Simulation summary

| formula | symmetry | method | result |
|---|---|---|---|
| Cu$_2$In | Fd$\bar{3}$m | r2SCAN | shortest Cu–Cu distance 2.49 Å; minimum copper–indium bond distance d$_{min}$ 2.92 Å |
| Ba$_2$MgSbAs | Cmc2$_1$ | r2SCAN+rVV10 | minimum magnesium–arsenic bond distance d$_{min}$ 2.80 Å; minimum magnesium–antimony bond distance d$_{min}$ 2.87 Å; minimum barium–arsenic bond distance d$_{min}$ 3.29 Å; minimum barium–antimony bond distance d$_{min}$ 3.36 Å |
| EuPd$_3$ | Pm$\bar{3}$m | r2SCAN | minimum europium–palladium bond distance d$_{min}$ 2.94 Å |
| Mg$_2$Ni$_2$Zn | Immm | r2SCAN | shortest Ni–Ni distance 2.34 Å; minimum nickel–zinc bond distance d$_{min}$ 2.38 Å; minimum magnesium–nickel bond distance d$_{min}$ 2.65 Å |
| CaZrIr | P4/nmm | r2SCAN | minimum zirconium–iridium bond distance d$_{min}$ 2.66 Å; minimum calcium–iridium bond distance d$_{min}$ 3.07 Å |
| MgPd6Pt2 | P42/mnm | r2SCAN | minimum magnesium–palladium bond distance d$_{min}$ 2.74 Å; minimum palladium–platinum bond distance d$_{min}$ 2.75 Å |
| NbNi$_{12}$Al$_3$ | P4/mmm | r2SCAN | minimum nickel–aluminum bond distance d$_{min}$ 2.47 Å; shortest Ni–Ni distance 2.49 Å; minimum niobium–nickel bond distance d$_{min}$ 2.52 Å |
| Ca$_2$Ga$_2$Ge | C2/m | r2SCAN | shortest Ga–Ga distance 2.60 Å; minimum gallium–germanium bond distance d$_{min}$ 2.60 Å; minimum calcium–gallium bond distance d$_{min}$ 3.09 Å; minimum calcium–germanium bond distance d$_{min}$ 3.11 Å |
| In$_2$TiF$_8$ | C2/m | r2SCAN+U+rVV10 | minimum titanium–fluorine bond distance d$_{min}$ 1.87 Å; minimum indium–fluorine bond distance d$_{min}$ 2.02 Å |
| La$_9$Al$_3$O$_2$ | P$\bar{3}$m1 | r2SCAN | minimum lanthanum–oxygen bond distance d$_{min}$ 2.50 Å; minimum lanthanum–aluminum bond distance d$_{min}$ 3.56 Å |
| KAuUTe$_3$ | Cmcm | r2SCAN+rVV10 | minimum gold–tellurium bond distance d$_{min}$ 2.73 Å; minimum uranium–tellurium bond distance d$_{min}$ 3.07 Å; minimum potassium–tellurium bond distance d$_{min}$ 3.54 Å |
| Cs$_3$CuTeS$_9$ | Cmce | r2SCAN+rVV10 | shortest S–S distance 2.06 Å; minimum copper–sulfur bond distance d$_{min}$ 2.27 Å; minimum tellurium–sulfur bond distance d$_{min}$ 2.34 Å; minimum cesium–sulfur bond distance d$_{min}$ 3.46 Å |